First-principles data

[MACE-MPA-0 (machine-learned potential)] Co7 Sn1 in No. 225, +0.8% uniaxial strain along [110]: mean atomic volume = 12.1 A^3/atom
[rMS-RPBEl] Al1 Ga5 N4 P2 in No. 146: mean atomic volume = 14.1 A^3/atom